DFT results

crystal, space group, functional, result
In₃Ga, "Cmcm, no. 63", DFT-r2SCAN, L* 96; color coordinate a* 0.00; CIE b* 0.00; chroma C* 0.00
LiMnO(PO₄), "P1̄, no. 2", r2SCAN+U, B0 119 GPa
Mg₆ZnVO₈, "P4/mmm, no. 123", DFT-r2SCAN, Neel temperature 122 K; TMF 297 K; Weiss temperature -296 K; spin wave (SW) bandwidth WSW 52 meV; speed of the fastest magnons 24 km/s
Mn(HSO4)2·H2O, P21/c, r2SCAN+U+rVV10, per-atom electron population of the occupied Mn(3d) states 5.1; centroid of the occupied Mn 3d PDOS (E_VBM = 0) -1.76 eV; per-atom electron population of the occupied H(1s) states 0.4; centroid of the occupied H 1s PDOS (E_VBM = 0) -8.60 eV; per-atom electron population of the occupied S(3p) states 1.3; centroid of the occupied S 3p PDOS (E_VBM = 0) -7.45 eV
Sr4InSi3, Pmm2, DFT-r2SCAN, Sr 4d PDOS at EF (states/eV/Sr atom) 0.22; In 5s PDOS at EF (states/eV/In atom) 0.006; In 5p PDOS at EF (states/eV/In atom) 0.41; Si 3p PDOS at EF (states/eV/Si atom) 0.12
NbNi₃Se₄, "P4̄3m, no. 215", DFT-HSE06, calculated min. direct gap 1.65 eV
Zn2PdO4, Imma, DFT-r2SCAN, mean Zn Bader volume 9.7 Å3; mean Pd Bader volume 10.8 Å3; mean O Bader volume 11.6 Å3
YAg₂Ga₂, "P4/nmm, no. 129", DFT-r2SCAN, ε1 at 633 nm -8.2; imaginary part of the dielectric function at 633 nm 13
SrZrNi₂As₂, "P6₃/mmc, no. 194", DFT-HSE06, calculated band gap 0.00 eV
Sr2La2CuMnO8, C2/m, r2SCAN+U, calculated min. direct gap 0.41 eV
Sr2CuTe2F2, P-4m2, DFT-r2SCAN, "abs. cross section per particle volume (small sphere in water, 400–700 nm) 2.4 μm²/μm³; abs. cross section per particle volume (small sphere in water, 700–1350 nm) 21 μm²/μm³"
C₆H₈ClN₃O₂, "P2₁/c, no. 14", r2SCAN+rVV10, Bader partial charge averaged over C sites 0.48 e; Bader partial charge averaged over H sites 0.10 e; Bader partial charge averaged over O sites -0.51 e; Bader partial charge averaged over N sites -0.76 e; Bader partial charge averaged over Cl sites -0.32 e
PtZn₂Ga, "C2/m, no. 12", DFT-r2SCAN, mean Pt Bader volume 21.4 Å3; mean Zn Bader volume 13.5 Å3; mean Ga Bader volume 13.7 Å3
beta-sodium diuranate, -, DFT-HSE06, calculated band gap 3.63 eV
SrV₃(BO₃)₄, "P1, no. 1", r2SCAN+U, E_above_hull 43 meV/atom; density 3.90 g/cm3
Sc₆MnGa₅, "Immm, no. 71", DFT-r2SCAN, Curie temp. 291 K; TMF 417 K; Weiss temperature 417 K; spin wave (SW) bandwidth WSW 159 meV
(C₂H₆OS)(CHBr₃), "Cc, no. 9", r2SCAN+rVV10 shifted to the HSE06 gap, "direct absorption edge (α = 1 μm⁻¹) 4.57 eV; calculated onset–gap separation (E_onset − E_gap) 0.09 eV; direct absorption edge (α = 10 μm⁻¹) 4.63 eV; absorption coefficient at 589 nm from direct transitions 0.00 per μm; ideal solar cell efficiency η (thickness L = 0.5 μm, direct absorption) 0.0 %"
ScHf₂Rh₃, "P4/mmm, no. 123", DFT-r2SCAN, interband contribution to ε2 at 3 eV 7.8; interband contribution to ε2 at 5 eV 13
Sr₃Pd₂Sb₃, "Cmcm, no. 63", r2SCAN+rVV10, (ρλ)_max (worst transport axis) 56.4 ×10⁻¹⁶ Ω m²
La₂Mg₄IrCu, "Amm2, no. 38", DFT-r2SCAN, Bader partial charge averaged over La sites 1.12 e; Bader partial charge averaged over Mg sites 0.98 e; Bader partial charge averaged over Ir sites -3.60 e; Bader partial charge averaged over Cu sites -2.57 e
Cr₂Ni₉Zn, "P4/mmm, no. 123", DFT-r2SCAN, "abs. cross section per particle volume (small sphere in water, 400–700 nm) 11 μm²/μm³; abs. cross section per particle volume (small sphere in water, 700–1350 nm) 2.9 μm²/μm³"
Cs₂KIrF₆, "Fm3̄m, no. 225", r2SCAN + spin-orbit coupling, spin-orbit split-off energy 0.75 eV; spin-orbit-induced spin splitting in the valence band 0.00 meV; valence-band spin-splitting constant 0.00 eV Å; conduction-band spin splitting Δc 0.00 meV; conduction-band spin-splitting constant α 0.00 eV Å
MnB, I41/amd, DFT-r2SCAN, mean Mn Bader volume 8.9 Å3; mean B Bader volume 7.9 Å3
LaPdPt₃B, "P6/mmm, no. 191", DFT-r2SCAN, La 5d PDOS at EF (states/eV/La atom) 0.51; La 4f PDOS at EF (states/eV/La atom) 0.058; Pd 4d PDOS at EF (states/eV/Pd atom) 0.19; Pt 5d PDOS at EF (states/eV/Pt atom) 0.16; B 2p PDOS at EF (states/eV/B atom) 0.21
ScNbFe₂, "Fm3̄m, no. 225", DFT-r2SCAN, Bader partial charge averaged over Sc sites 1.43 e; Bader partial charge averaged over Nb sites 0.51 e; Bader partial charge averaged over Fe sites -0.97 e
NiIr₂Zn, "C2/m, no. 12", DFT-r2SCAN, dNN(Ni–Ir) 2.59 angstrom; dNN(Ir–Zn) 2.62 angstrom
Zr₆FeIn₂, "P6̄2m, no. 189", DFT-r2SCAN, B0 98 GPa
Y₃Mg₃IrPd₂, "P6̄2m, no. 189", DFT-r2SCAN, reflectivity for light of wavelength 450 nm 44 %; reflectivity for light of wavelength 550 nm 54 %; reflectivity for light of wavelength 633 nm 64 %; reflectivity for light of wavelength 650 nm 64 %
Y₃PdCu₂, "Cmmm, no. 65", DFT-r2SCAN, ε1 at 633 nm -3.5; imaginary part of the dielectric function at 633 nm 7.3
Sc₃IrCu₂Al₃, "P6̄2m, no. 189", DFT-r2SCAN, Sc 3d PDOS at EF (states/eV/Sc atom) 1.17; Ir 5d PDOS at EF (states/eV/Ir atom) 0.51; Cu 3d PDOS at EF (states/eV/Cu atom) 0.11; Al 3p PDOS at EF (states/eV/Al atom) 0.55
Tl₂Cu(SeO₄)₂·6H₂O, "P2₁/c, no. 14", r2SCAN+U, dNN(H–O) 0.98 angstrom; dNN(Se–O) 1.64 angstrom; dNN(Cu–O) 1.95 angstrom; dNN(Tl–O) 2.85 angstrom
Y₂AuSi₂, "C2/m, no. 12", DFT-r2SCAN, second-order elastic constant C44 67.1 GPa; second-order elastic constant C55 49.5 GPa; second-order elastic constant C66 67.1 GPa; second-order elastic constant C15 -0.4 GPa; second-order elastic constant C25 12.5 GPa; second-order elastic constant C35 19.5 GPa